{"compound": "cobalt monogermanide", "space_group": "Pnma, #62", "system": "(100) facet, film thickness 13.4 Å", "method": "r2SCAN+rVV10", "remark": "doubtful: the cells may be in different spin or electronic states, so their differences needn't come from the stated change", "density of states within about 0.2 eV of the Fermi level [states/eV per atom]": 0.459}
{"compound": "Ag2Ga2Zn3", "space_group": "C2/m, #12", "system": "(100) facet, film thickness 4.3 Å", "method": "DFT-r2SCAN", "remark": "doubtful", "density of states within about 0.2 eV of the Fermi level [states/eV per atom]": 0.411}
{"compound": "rock-salt TaC", "space_group": "Fm-3m", "system": "(001) surface, 11.1 Å film", "method": "DFT (LDA)", "density of states within about 0.2 eV of the Fermi level [states/eV per atom]": 0.340}
{"compound": "AlInMg4Pt2", "space_group": "P-6m2, #187", "method": "HSEsol", "density of states within about 0.2 eV of the Fermi level [states/eV per atom]": 0.285}
{"compound": "LaTiGe", "space_group": "P4/nmm", "system": "(100) surface, 4.1 Å film", "method": "HSE12s", "density of states within about 0.2 eV of the Fermi level [states/eV per atom]": 0.580, "spin polarisation near the Fermi level [%]": -28.04, "largest spin moment on one atom [μB]": 1.211}
{"compound": "BaCu2P2", "space_group": "I4/mmm, #139", "system": "(101) facet, film thickness 11.3 Å", "method": "vdW-DF2", "density of states within about 0.2 eV of the Fermi level [states/eV per atom]": 0.570}
{"compound": "Ag2Au6Zn3", "space_group": "C2/m, #12", "system": "(100) facet, film thickness 9.2 Å", "method": "DFT-PBEsol", "remark": "doubtful", "density of states within about 0.2 eV of the Fermi level [states/eV per atom]": 0.352}
{"compound": "Co5Pd", "space_group": "P-3m1, #164", "system": "(10-10) facet, film thickness 8.8 Å", "method": "DFT (LDA)", "density of states within about 0.2 eV of the Fermi level [states/eV per atom]": 1.217, "spin polarisation near the Fermi level [%]": -73.12, "largest spin moment on one atom [μB]": 1.932}
{"compound": "PdPtSi4", "space_group": "R-3m, #166", "system": "(11-20) facet, film thickness 4.1 Å", "method": "DFT-r2SCAN", "density of states within about 0.2 eV of the Fermi level [states/eV per atom]": 0.312}
{"compound": "BaCoLa2", "space_group": "R3m, #160", "system": "(11-20) facet, film thickness 4.1 Å", "method": "HSEsol", "density of states within about 0.2 eV of the Fermi level [states/eV per atom]": 0.702}
{"compound": "C2SiW", "space_group": "R3m, #160", "system": "(11-20) facet, film thickness 9.3 Å", "method": "DFT-PBEsol", "density of states within about 0.2 eV of the Fermi level [states/eV per atom]": 0.410}
{"compound": "Ti5In2Bi", "space_group": "I4/mmm", "method": "DFT-r2SCAN", "density of states within about 0.2 eV of the Fermi level [states/eV per atom]": 0.792}
{"compound": "Li2PtAl", "space_group": "F-43m", "method": "DFT (LDA)", "density of states within about 0.2 eV of the Fermi level [states/eV per atom]": 0.342, "mean Fermi velocity [10⁵ m/s]": 8.599}
{"compound": "Nb4RhTi4", "space_group": "I4/mmm, #139", "system": "(110) facet, film thickness 13.6 Å", "method": "HISS", "density of states within about 0.2 eV of the Fermi level [states/eV per atom]": 0.984}
{"compound": "AlCoCu2", "space_group": "R3m, #160", "system": "(11-20) facet, film thickness 7.8 Å", "method": "DFT-r2SCAN", "density of states within about 0.2 eV of the Fermi level [states/eV per atom]": 0.463, "spin polarisation near the Fermi level [%]": -22.91, "largest spin moment on one atom [μB]": 1.836}
{"compound": "GaNbZr", "space_group": "I4/mmm, #139", "method": "v2-sregTM", "density of states within about 0.2 eV of the Fermi level [states/eV per atom]": 0.838}
{"compound": "B1 zirconium nitride", "system": "(001) facet, film thickness 11.4 Å", "method": "DFT-r2SCAN", "density of states within about 0.2 eV of the Fermi level [states/eV per atom]": 0.339}
{"compound": "Nb4SiZn", "space_group": "P4/mcc, #124", "system": "(101) facet, film thickness 7.8 Å", "method": "HSE12", "density of states within about 0.2 eV of the Fermi level [states/eV per atom]": 0.468}
{"compound": "Al3Co2Zn", "space_group": "P4/mmm, #123", "system": "(110) facet, film thickness 6.1 Å", "method": "DFT-HSE06", "density of states within about 0.2 eV of the Fermi level [states/eV per atom]": 0.233, "largest spin moment on one atom [μB]": 1.594}
{"compound": "GaIrLaY", "space_group": "Amm2, #38", "system": "(010) facet, film thickness 8.3 Å", "method": "r2SCAN+SOC", "density of states within about 0.2 eV of the Fermi level [states/eV per atom]": 0.870}
{"compound": "Co3Fe", "space_group": "I4/mmm, #139", "system": "(100) facet, film thickness 5.2 Å", "method": "DFT-r2SCAN", "density of states within about 0.2 eV of the Fermi level [states/eV per atom]": 0.710, "spin polarisation near the Fermi level [%]": -62.93, "largest spin moment on one atom [μB]": 3.185}
{"compound": "Ti2Co6B", "space_group": "Fm-3m", "system": "(111) surface, 4.2 Å film", "method": "DFT-r2SCAN", "remark": "doubtful", "density of states within about 0.2 eV of the Fermi level [states/eV per atom]": 0.834, "spin polarisation near the Fermi level [%]": -63.55, "largest spin moment on one atom [μB]": 1.321}
{"compound": "Pd4Ti", "space_group": "I4/m, #87", "method": "r2SCAN+SOC", "density of states within about 0.2 eV of the Fermi level [states/eV per atom]": 0.936}
{"compound": "diyttrium carbide", "space_group": "Fd-3m, #227", "system": "(001) facet, film thickness 12.8 Å", "method": "r2SCAN+SOC", "density of states within about 0.2 eV of the Fermi level [states/eV per atom]": 0.664}
{"compound": "C3V4", "space_group": "R-3m, #166", "system": "(11-20) facet, film thickness 7.2 Å", "method": "DFT-PBEsol", "density of states within about 0.2 eV of the Fermi level [states/eV per atom]": 0.724}
{"compound": "Al3NiRu2", "space_group": "P4/mmm, #123", "system": "(110) facet, film thickness 8.4 Å", "method": "WC", "density of states within about 0.2 eV of the Fermi level [states/eV per atom]": 0.741}
{"compound": "As2Ni4Yb", "space_group": "P4_2/mnm, #136", "system": "(001) facet, film thickness 3.7 Å", "method": "DFT-HSE06", "density of states within about 0.2 eV of the Fermi level [states/eV per atom]": 0.617}
{"compound": "Cu2LaSi2Y", "space_group": "P-3m1, #164", "system": "(11-20) facet, film thickness 6.2 Å", "method": "AM05", "remark": "doubtful: the cells may differ in a second way, such as a distortion that only some of them made, so their differences needn't come from the stated change", "density of states within about 0.2 eV of the Fermi level [states/eV per atom]": 0.840}
{"compound": "CaAu2Si2", "system": "(100) film, about 11 Å thick, with Ni for the outermost Au", "method": "DFT-PBEsol", "density of states within about 0.2 eV of the Fermi level [states/eV per atom]": 0.504}
{"compound": "GaIn2Sb3", "space_group": "C2/m, #12", "system": "(001) facet, film thickness 16.8 Å", "method": "DFT-HSE06", "density of states within about 0.2 eV of the Fermi level [states/eV per atom]": 0.399}
{"compound": "LaHfRh2", "space_group": "P4/mmm", "system": "(110) surface, 4.6 Å film", "method": "HSEsol", "remark": "doubtful", "density of states within about 0.2 eV of the Fermi level [states/eV per atom]": 0.547}
{"compound": "VRuRhZn", "space_group": "F-43m", "system": "(110) surface, 8.4 Å film", "method": "DFT-r2SCAN", "density of states within about 0.2 eV of the Fermi level [states/eV per atom]": 0.678}